Simulation summary

GGA-PBEsol predicts that the (11-20) hexagonal SrCuAs surface in P63/mmc (8.4 Å slab) has a surface energy γ of 1.0 J/m2.

GGA-PBEsol gives orthorhombic Ag6InSb in Pmm2 a mean density of states in a window of roughly ±0.4 eV centred on E_F of 0.276 states/eV per atom.